Hf5Si4 (space group P63/mcm), As substitutional on Si (8-fold site), 6.25% As by HSE06 => N(E) within ~0.4 eV of EF 0.307 states/eV per atom
YZnGe (space group P63/mmc) by LDA => N(E) within ~0.4 eV of EF 0.257 states/eV per atom
TiPt8 (space group I4/mmm) by LDA => N(E) within ~0.4 eV of EF 0.843 states/eV per atom
A15 Mo3Sn (space group Pm-3n), La substituting for Mo, 8.33% La by LDA => N(E) within ~0.4 eV of EF 0.602 states/eV per atom
CrRu2Zn (space group P4/mmm) by r²SCAN-L => N(E) within ~0.4 eV of EF 0.877 states/eV per atom
VRh2Ga (space group P4/mmm), neutral V-on-Ga antisite, 32-atom cell by HSE12s => N(E) within ~0.4 eV of EF 0.467 states/eV per atom
Ti5Si3N (space group P63/mcm), neutral interstitial O atom, 36-atom cell by LDA => N(E) within ~0.4 eV of EF 0.521 states/eV per atom
rutile VO2 (space group P42/mnm) by PBEsol+SOC => N(E) within ~0.4 eV of EF 0.564 states/eV per atom, largest local magnetic moment (spin contribution) 1.030 Bohr magnetons, max. abs. orbital moment on a single atom 0.022 Bohr magnetons
Pt8GaCu7 (space group C2/m), middle pair by PBEsol => N(E) within ~0.4 eV of EF 0.478 states/eV per atom
Mg8Rh2Au (space group C2/m) by r²SCAN+SOC => N(E) within ~0.4 eV of EF 0.335 states/eV per atom
Cu4Zn8Sn (space group C2/m) by optB86b-vdW => N(E) within ~0.4 eV of EF 0.294 states/eV per atom
Fe13Ga9 (space group C2/m) by r²SCAN+rVV10 => N(E) within ~0.4 eV of EF 0.476 states/eV per atom, DOS spin polarization near EF -36.08 %, largest local magnetic moment (spin contribution) 2.794 Bohr magnetons
ScZrZn2 (space group P4/mmm), neutral Sc vacancy, 32-atom cell by PBEsol => N(E) within ~0.4 eV of EF 0.858 states/eV per atom
SrRuCuO5 (space group C2/c), neutral Cu-site vacancy, 32-atom cell by optPBE-vdW => N(E) within ~0.4 eV of EF 0.626 states/eV per atom
Ta2WMo2Si3 (space group C2/c), Ti substitutional on Ta, 1 in 8 by LDA => N(E) within ~0.4 eV of EF 0.518 states/eV per atom
Ir, Ag on a lattice site, 1.85% Ag by PBEsol => N(E) within ~0.4 eV of EF 0.918 states/eV per atom